crystal & space group & case & method & remark & formation energy [eV] \\
\hline
RbGeVCl6 & P312, trigonal & neutral Cl self-interstitial, 27-atom host supercell, chemical potentials taken from the elemental phases & DFT (r2SCAN) & - & -0.63 \\
VMn2Al5 & I4/mmm, tetragonal & neutral vanadium vacancy, 32-atom host supercell, chemical potentials taken from the elemental phases & DFT (r2SCAN) & doubtful & 1.16 \\
ScAl5N6 & P3m1, trigonal & neutral Al vacancy (site 3 of 5), 48-atom host supercell, chemical potentials taken from the elemental phases & MACE-MPA-0 (machine-learned potential) & - & 8.38 \\
Ca2Pt3CuAl4 & P-4m2 & neutral Al vacancy (site 1 of 3), 30-atom cell, from the pure elements & DFT (PBEsol) & doubtful: it relaxed to a cell whose proportions differ from the given one's by over 8% & 2.34 \\
BaMg9Al3 & P-1, triclinic & neutral Mg self-interstitial, 26-atom host supercell, chemical potentials taken from the elemental phases & r²SCAN+SOC & doubtful: it includes the strain energy of another functional's geometry & 1.61 \\
Ba2TaS2Se2 & I4/mmm, tetragonal & neutral Se vacancy, 35-atom host supercell, chemical potentials taken from the elemental phases & DFT (r2SCAN) & - & 3.45 \\
VRh3 & P63/mmc, hexagonal & neutral N at an interstitial site, in the vanadium-rich limit, using a cell of 24 atoms & DFT (r2SCAN) & - & 0.96 \\
Pt2S2SeTe & P2/m, monoclinic & neutral Se vacancy, 24-atom host supercell, chemical potentials taken from the elemental phases & rVV10 & - & 1.66 \\
SrAg5Se4 & Immm & neutral Ag vacancy (4-fold site), 30-atom cell, from the pure elements & hybrid DFT (HSE06) & doubtful: it includes the strain energy of another functional's geometry & 0.93 \\
La2Ir4CuSi3 & P-4m2, tetragonal & neutral Ir vacancy (site 2 of 3), 30-atom host supercell, chemical potentials taken from the elemental phases & DFT (r2SCAN) & - & 2.62 \\
AuAgTe4 & P2/c & neutral Ag vacancy, 24-atom cell, from the pure elements & optB88-vdW & doubtful: it includes the strain energy of another functional's geometry & 0.31 \\
Fe3PtPd2 & Cmmm, orthorhombic & neutral Pt vacancy, 36-atom host supercell, chemical potentials taken from the elemental phases & DFT (r2SCAN) & doubtful: it includes the strain energy of another functional's geometry & 2.19 \\
Nb10Ga3Sn3 & P1, triclinic & neutral Ga vacancy (next to 2 Ga and 8 Nb), 32-atom host supercell, chemical potentials taken from the elemental phases & PET-MAD-S 1.6 (machine-learned potential) & - & 3.35 \\
OsTlO3 & R-3, rhombohedral & neutral O vacancy, 40-atom host supercell, chemical potentials taken from the elemental phases & DFT (PBEsol) & doubtful & 3.20 \\
Hf2Sn2S7Se & Pm, monoclinic & neutral S vacancy (site 6 of 7), 24-atom host supercell, chemical potentials taken from the elemental phases & HSE06+D3(BJ) & doubtful: it includes the strain energy of another functional's geometry & 2.53 \\
Pd3Ni & P4/mmm, tetragonal & neutral Pd vacancy (next to 12 Pd), in the palladium-rich limit, using a cell of 32 atoms & DFT (r2SCAN) & - & 1.45 \\
Ti3Co2Al3 & P-62m, hexagonal & neutral Ti-on-Co antisite, 24-atom host supercell, chemical potentials taken from the elemental phases & DFT-LDA & doubtful: it includes the strain energy of another functional's geometry & 1.88 \\
Ca6RhPt & P-31c, trigonal & neutral Pt vacancy, 32-atom host supercell, chemical potentials taken from the elemental phases & hybrid DFT (HSE06) & doubtful: it includes the strain energy of another functional's geometry & 2.16 \\
Ti3Al7 & P-1, triclinic & neutral Al-on-Ti antisite (next to 10 Al and 2 Ti), in the aluminum-rich limit, using a cell of 30 atoms & PET-MAD-S 1.6 (machine-learned potential) & - & -0.04 \\
Ga3Al3As4Sb2 & P3m1 & neutral Sb interstitial, 48-atom cell, from the pure elements & DFT (PBEsol) & doubtful & 3.29 \\
TiAgCuAl9 & P4mm, tetragonal & neutral Al vacancy (next to 8 Al, 2 Cu and 2 Ti), 24-atom host supercell, chemical potentials taken from the elemental phases & DFT (PBEsol) & - & 1.28 \\
YInSe2 & R3m, rhombohedral & neutral In-on-Se antisite (3-fold site), 28-atom host supercell, chemical potentials taken from the elemental phases & DFT (r2SCAN) & doubtful: a label or description may not fit the structure that was computed & 3.88 \\
Sr2PtPd3 & R-3m, rhombohedral & neutral Pd vacancy, 24-atom host supercell, chemical potentials taken from the elemental phases & DFT (PBEsol) & - & 1.82 \\
MgTlO6I & P312, trigonal & neutral He at an interstitial site, 27-atom host supercell, chemical potentials taken from the elemental phases & MACE-MPA-0+D3(BJ) (machine-learned potential) & - & 0.29 \\
ZrFe3Ge2 & P63/mmc, hexagonal & neutral Fe vacancy (14-fold site), 36-atom host supercell, chemical potentials taken from the elemental phases & r²SCAN+rVV10 & - & 1.11 \\
Ga8N7P & Cm, monoclinic & neutral N vacancy (site 4 of 5), 32-atom host supercell, chemical potentials taken from the elemental phases & DFT (r2SCAN) & - & 3.12 \\
Hg2Sb2O7 (mercury pyroantimonate) & Fd-3m, cubic & neutral Sb vacancy, 44-atom host supercell, chemical potentials taken from the elemental phases & hybrid DFT (HSE06) & doubtful: it includes the strain energy of another functional's geometry & 15.72 \\
Ti3Nb3Ir2 & R32, rhombohedral & neutral Nb vacancy, 32-atom host supercell, chemical potentials taken from the elemental phases & DFT (PBEsol) & - & 2.98 \\
MnNiSe2 & P-3m1 & neutral Se-on-Ni antisite, 36-atom cell, from the pure elements & DFT (PBEsol) & - & 2.62 \\
Ge7Si3C4 & Cm, monoclinic & neutral C vacancy (site 3 of 4), 42-atom host supercell, chemical potentials taken from the elemental phases & DFT (r2SCAN) & - & 0.38 \\
ScSb & P63/mmc & neutral Sb vacancy (site 1 of 2), 32-atom cell, Sb-rich & DFT (r2SCAN) & - & 3.50 \\
InGa2Al2P5 & Cm & neutral Ga vacancy (site 1 of 2), 30-atom cell, from the pure elements & DFT-LDA & doubtful: it includes the strain energy of another functional's geometry & 4.73 \\